| formula | symmetry | case | theory | remark | result |
|---|---|---|---|---|---|
| bixbyite In2O3 | Ia-3 | substitutional S on the O site, charge +3, spin 1/2, about C1 symmetry, nucleus: S with 1 O at 1.59 Å and 3 In at 2.51 to 2.63 Å, part of the defect and with the most spin | DFT-HSE06 | this charge is never the stable one; the isotropic part lacks core polarization | isotropic ³³S hyperfine constant 23.5 MHz; anisotropic ³³S hyperfine parameter b (A∥ = a + 2b) 52.7 MHz |
| the gas-phase reaction BH2Br → BH2 + Br | - | - | CCSD(T)//PBE0-D3(BJ) | not checked against measurements | bond dissociation enthalpy at 298 K 443.0 kJ/mol |
| As-doped Si3Ge (P-4m2, 1.5×10²¹ cm⁻³, 4.17% of Si sites substituted) | - | ordered alloy, periodic array of neutral dopants, site beside 2 Si and 2 Ge, at the undoped r2SCAN lattice, site symmetry mm2, no spin-orbit coupling | TASK on r2SCAN geometries | the same calculation in HSE06 missed its lab check; another form is close in energy, and other methods may prefer it | rigid-band electron optical effective mass of the undoped host at equal carrier density 0.453 m_0; unscreened plasmon energy of the undoped host at matched electron density in the rigid-band approximation (RBA) 2.14 eV |
| CH2CHCHCH2* dissociation to CH2CHCCH2* + H* at the (111) surface of iridium | - | - | harmonic transition-state theory on RPBE//rev-vdW-DF2 | - | log10 of the forward rate coefficient in s⁻¹ at 200 °C 10.6; log10 of the forward rate coefficient in s⁻¹ at 300 °C 11.1; log10 of the forward rate coefficient in s⁻¹ at 400 °C 11.4; log10 k_b (s⁻¹ per site, unit coverages) at 300 °C 7.4; reactive sticking coefficient at 300 °C (log10) -0.1 |
| amorphous InGaZnO4 | - | In atom (neighbours O at 2.05, 2.11, 2.15, 2.15 and 2.26 Å; nearest metal Zn at 3.02 Å; 3.24 Å from the defect) at interstitial H (charge 0; as H on metal; nearest metals Zn at 1.7 Å, Zn at 1.8 Å, In at 2.4 Å, Zn at 2.5 Å and In at 3.2 Å) | LAK on r2SCAN geometries | a learned potential made the glass; the isotropic part lacks core polarization; this form is never the stable one in HSE06 | ¹¹⁵In Fermi contact hyperfine coupling -43.8 MHz; principal value of A(¹¹⁵In) with the smallest magnitude -41.9 MHz; ¹¹⁵In A-tensor principal value (middle by absolute value) -42.8 MHz; ¹¹⁵In A-tensor principal value (largest by absolute value) -46.7 MHz |
| α-cristobalite SiO2(101) with 4.9 single silanols per nm² | - | Ta atom (in C6H21HfN3O4Ta; bonded to 4 O, and to 2 O of the surface) of the adsorbed product of the step Ta-O-H* + Hf(NMe2)4 → Ta-O-Hf(NMe2)3* + HNMe2 (earlier: TaCl5 binds at O-H and loses Cl as HCl, then H2O replaces the grafted group's Cl with OH, releasing HCl (four times)), coverage 0.61 per nm² | r2SCAN on r2SCAN+rVV10 geometries | the product may have lower forms | atoms-in-molecules (AIM) charge on Ta in the ground state 2.94 e |
| Ga12NiLu4 | Im-3m | structure optimized with r2SCAN | DFT-HSE06 | - | ρλ at constant λ 32.8 ×10⁻¹⁶ Ω m² |
| bare CoSi2(111), ending in a Si-Co-Si trilayer | - | etch step CH3Cl(g) → CH3 (on 1 Si) + Cl (on 1 Si) (CH3Cl breaking its C-Cl bond), 1.10 nm² cell | transition-state theory on RPBE//r2SCAN+rVV10 | not checked against measurements; a structure isn't fully relaxed; its electronic state is in doubt | log10 of the rate per vacant site in s⁻¹ for barrier crossing from the gas phase, 1 Torr and 25 °C -21.6; log10 of the rate per vacant site in s⁻¹ for barrier crossing from the gas phase, 1 Torr and 250 °C -11.4; log10 of the rate per vacant site in s⁻¹ for barrier crossing from the gas phase, 1 Torr and 600 °C -5.8 |
| molecularly adsorbed H(acac) on Mo(111) | - | Hacac: acetylacetone (enol) | RPBE//rev-vdW-DF2 | the same calculation in rev-vdW-DF2 missed its lab check | chemisorption or physisorption energy (negative if bound) -0.76 eV; ΔE_form with CH4, H2O and H2 gases as the energy reference 5.36 eV |
| gas-phase dissociative ionization e⁻ + HfCpMe2 → HfMe2 + Cp⁺ + 2 e⁻ | - | - | PBE0-D3(BJ)//ωB97X-D3(BJ) | not checked against measurements; the spin-orbit correction may lower a closed shell slightly too much | E_th (thermochemical, 0 K) 12.67 eV |
| amorphous HfO2 with 6.7 OH per nm² | - | tetrakis(dimethylamido)hafnium adsorbed on a full inhibitor layer of 3-hexyne (bound by hexyne + H* → C6H11*; 2.5 per nm²), 1.19 nm² cell | transition-state theory on HSE06-D3(BJ)//r2SCAN+rVV10 | not checked against measurements; one patch of a glass that a learned potential made; with estimated vibrations | Arrhenius desorption activation energy of the intact molecule at 250 °C 0.67 eV; log10 k_des (k_des in s⁻¹) for desorption of the intact molecule at 150 °C 11.1; log10 k_des (k_des in s⁻¹) for desorption of the intact molecule at 250 °C 12.6 |
| an intermediate of the gas-phase ligand exchange Cu(iPr-amd) + Al(CH3)2Cl → CuCl + Al(iPr-amd)(CH3)2 | - | singlet, with both the old and the new bonds; iPr-amd: N,N'-diisopropylacetamidinate | PW6B95-D3(BJ)//ωB97X-D3(BJ) | not checked against measurements | H − H(separated reactants) at 298 K -247.5 kJ/mol |
| reactant complex of the gas-phase insertion Si(CH3)3(N(CH3)2) + SiF2 → CH3N(CH3)Si(CH3)2SiF2CH3 | - | singlet state | ωB97X-D3(BJ) | - | Si–C separation for the bond that undergoes scission in the reaction 1.86 Å; Mayer bond order for the silicon–carbon bond that undergoes cleavage in the reaction 1.20; silicon–silicon distance for the bond formed by the reaction 3.15 Å; Mayer bond index for the Si-Si bond formed by the reaction 0.06; r(Si–C) for the bond made in the reaction 3.46 Å; silicon-carbon bond order from Mayer analysis for the bond that the reaction forms 0.00 |
| bare zinc-blende ZnS(110) | - | recoil ejection of S from the surface, T = 0 K, cell area A = 1.22 nm², outward recoil ⊥ surface, S bound to 3 substrate Zn atoms, height −0.01 Å relative to the topmost atom | r2SCAN+rVV10 on r2SCAN geometries | not checked against measurements | unrelaxed binding energy of S (cost of removal as a neutral atom, all atoms fixed) 6.87 eV |
| LuAl3 | Pm-3m | complex of one Al atom on an Lu site and one Lu vacancy | DFT-r2SCAN | not checked against measurements; a lower path may exist | volume of migration 13.9 Å³; Vineyard prefactor 410 THz; magnitude of the unstable-mode frequency at the saddle point 2.1 THz |
| Si-Si scission by HF(aq) (Si model cluster: Si(SiH3)2(OH)-SiH3) | - | extra explicit waters: 4, etchant: 1 M, mechanism: associative | PBE0-D3(BJ)/SMD//B3LYP-D4 | this method missed its lab check | Gibbs free energy of the product complex relative to the separated reactants at 25 °C -58.0 kJ/mol |
| 2H-MoS2 | P63/mmc | N on S's site next to O on S's site, 2H polytype, at the measured lattice, charge -1, atom: Mo with 1 N at 2.02 Å, 1 O at 2.08 Å and 4 S at 2.41 to 2.42 Å, 2.0 Å from the defect | PBEsol ΔSCF on r2SCAN geometries | such values missed their lab check, which had only other elements | Mo 3d core-level shift (CLS) referenced to the ideal bulk crystal -0.20 eV |
| ligand exchange reaction [Ga(H2O)6]³⁺ + H2NSO3⁻ → [Ga(H2NSO3)(H2O)5]²⁺ + H2O in water | - | ligand, in any protonation state: sulfamate | PBE0-D3(BJ)/SMD//B3LYP-D4 with no outer waters | the same calculation in ωB97M-V/SMD missed its lab check; the method's mean absolute error on like measurements is 8.8 log units | log₁₀ K_bind (25 °C) 5.1 |
| Ge-substituted rutile TiO2 (1 Ge_Ti per 8-f.u. cell) | - | coherent (101) epitaxy on SnO2, film symmetry P1, in the basis of the undistorted rutile cell | DFT (LDA) | the same calculation in PBEsol on the r2SCAN+rVV10 structure missed its lab check | optical dielectric constant along the a axis 6.06; bb component of the electronic dielectric tensor 6.10; optical dielectric constant along the c axis 7.78 |
| reaction Si(CH3)3(N(C(CH3)(NCH(CH3)2))(CH(CH3)2))* → Si(CH3)2(N(C(CH3)(NCH(CH3)2))(CH(CH3)2))* + CH3* on Cu(111) | - | - | harmonic transition-state theory on r2SCAN+rVV10//rev-vdW-DF2 | the same calculation in rev-vdW-DF2 missed its lab check on barriers; the surface itself rearranges | log10 of the forward rate coefficient in s⁻¹ at 200 °C -11.3; log10 of the forward rate coefficient in s⁻¹ at 300 °C -7.5; log10 of the forward rate coefficient in s⁻¹ at 400 °C -4.7; log10 k_b (s⁻¹ per site, unit coverages) at 300 °C -7.2; reactive sticking coefficient at 300 °C (log10) -16.0 |
| otherwise clean Si(001)-2×1 with one Sb atom in the nearest like top site not bonded to the site | - | reaction Cl* + H* → HCl(g) (recombinative desorption) at the two atoms of one dimer (Si-Cl and Si-H), A = 2.36 nm² per surface cell | r2SCAN+rVV10 | the saddle may be that of another motion | ΔZPE‡ -0.05 eV |
| amorphous Al2O3 with 7.2 OH groups/nm² | - | Cl atom (bonded to Hf; accepting an H bond from O; Cl-Hf 2.50 Å) of intact adsorbed HfCl4, at a coverage of 0.90/nm² | r2SCAN on r2SCAN+rVV10 geometries | one small patch, and a learned potential made the glass; the surface is metastable, as it has a lower form; a bond of the surface opens | atoms-in-molecules (AIM) charge on Cl in the ground state -0.70 e; atoms-in-molecules (AIM) charge on Cl with the core vacancy present and its charge counted 0.03 e; Bader electrons gained by the adsorbate upon core-hole creation (overestimates the charge transfer) 0.16 |
| GaPd2La | Pnma | r2SCAN-optimized geometry, lattice parameters a > b > c | HSE06 + Boltzmann transport with a constant relaxation time | the same calculation in r2SCAN missed its lab check on Hall coefficients for a constant mean free path; a component's sign depends on the scattering that is assumed | weak-field ordinary Hall coefficient at 295 K with the magnetic field along the a axis 3.38 ×10⁻¹⁰ m³/C; weak-field ordinary Hall coefficient at 295 K with the magnetic field along the b axis 1.34 ×10⁻¹⁰ m³/C; ordinary Hall resistivity per unit field ρ_H/B at 295 K for weak B along c (negative for electron-like conduction) 3.81 ×10⁻¹⁰ m³/C; low-field ordinary Hall constant at 295 K, averaged over field directions (positive if hole-like) 2.85 ×10⁻¹⁰ m³/C |
| Si-I | - | interstitial F atom complexed with an interstitial F atom, lowest-energy configuration for each charge state | DFT-HSE06 | the pair may not be bound | (2+/0) thermodynamic transition level above the valence band edge 0.01 eV; pressure coefficient of the (+2/0) charge transition level with respect to the valence band edge -36 meV/GPa; pressure coefficient of the energy separation from the (+2/0) level up to the CBM 18 meV/GPa |